Calculated properties

Q: What does r²SCAN give for the point defect Al(Zr) in HZO (Cmmm, No. 65)?
A: The d_min(Al–O), q = +1 is 1.84 angstrom, the Al off-site displacement, q = +1 is 0.29 angstrom, the d_min(Al–O), q = 0 is 1.91 angstrom and the Al off-site displacement, q = 0 is 0.11 angstrom.

Task: estimate the r²SCAN result for the point defect Al(Nb) in trigonal lithium niobate (remark: this charge state isn't settled).
Answer: d_min(Al–O), q = +4 1.76 angstrom, Al off-site displacement, q = +4 0.46 angstrom, d_min(Al–O), q = +3 1.73 angstrom, Al off-site displacement, q = +3 0.68 angstrom, d_min(Al–O), q = +1 1.77 angstrom and Al off-site displacement, q = +1 0.54 angstrom

Q: What does DD-RSH-CAM give for the point defect Al(Nb) in B-niobium(V) oxide?
A: The d_min(Al–O), q = 0 is 1.80 angstrom, the Al off-site displacement, q = 0 is 0.21 angstrom, the d_min(Al–O), q = -1 is 1.84 angstrom, the Al off-site displacement, q = -1 is 0.28 angstrom, the d_min(Al–O), q = -2 is 1.84 angstrom and the Al off-site displacement, q = -2 is 0.17 angstrom.

Task: estimate the DD-RSH-CAM result for interstitial Al in α-quartz SiO2 (P3221).
Answer: d_min(Al–O), q = +3 1.77 angstrom, d_min(Al–O), q = +1 1.65 angstrom, d_min(Al–O), q = -1 1.69 angstrom, d_min(Al–O), q = -2 1.72 angstrom and d_min(Al–O), q = -3 1.74 angstrom

Task: estimate the DD-RSH-CAM result for the point defect Al(i) in zirconium dioxide (P42/nmc, No. 137).
Answer: d_min(Al–O), q = +3 1.83 angstrom and d_min(Al–O), q = +1 1.79 angstrom

Task: estimate the r²SCAN result for the point defect Al(Hf) in monoclinic hafnia.
Answer: d_min(Al–O), q = 0 1.86 angstrom and Al off-site displacement, q = 0 0.35 angstrom